Compound  Symmetry  System  Method  Result
ruthenium dinitride  Pnnm  -  HSE  Debye temperature derived from elastic moduli 779.8 K
CuAuAgIn  P21/m  2 + 2 superlattice  GGA-PBEsol  DOS within ~0.4 eV of EF 0.316 states/eV per atom
HfZrGe2  Pmc21  2 + 2 superlattice  GGA-PBEsol  DOS within ~0.4 eV of EF 0.295 states/eV per atom
SnPbMg2Se2Te2  P3m1  2 + 2 superlattice  r²SCAN  formation enthalpy -0.8 eV per atom